a regular Si-Si bond with added OH near the interface of SiO2 on Si0.75Ge0.25(001) strained to Si, 1.6 Å into the Si0.75Ge0.25 from interface 1 / HISS (remark: one site in one model; a lower structure may be missing; its depth differs with its charge; the same calculation in HSE06 missed its lab check) / transition level above valence band of Si0.75Ge0.25 (+1/-1) 1.17 eV